* brookite TiO2 [Pbca], gap: G0W0, wavelength: 589, thickness: 500: r2SCAN with independent particles and G0W0's gap, where absorption reaches 1 per μm (remark: 0.40 eV above the gap) threshold energy hν for an absorption coefficient of 1 per micron 4.37 eV